Simulation summary

r2SCAN gives HfMnZn2 (space group P3m1, trigonal) a volume of 15.8 Å³ per atom.
r2SCAN predicts that a Ba3Mn2As2Te2(10-14) slab (space group R-3m, rhombohedral) (remark: may be polar) has a surface energy of 0.51 J/m².
r²SCANh gives AgZrNS (space group Pmn21, orthorhombic) a volume of 17.5 Å³ per atom.
r²SCAN+rVV10 predicts that Sn2SbO6 (space group P-1) has a density of 6.85 g/cm³, an energy above competing phases of 13 meV/atom and a cohesive energy of 4.79 eV/atom.